DFT results

Compound	Space group	System	Functional	Result
Hf3PdNiAuAl3	P3	-	r²SCAN	cell parameter a 6.690 Å; lattice constant c 3.947 Å
AgAlSe2	R-3m	(10-10)-oriented surface, film thickness 6.4 Å	LDA	VBM depth below vacuum 4.90 eV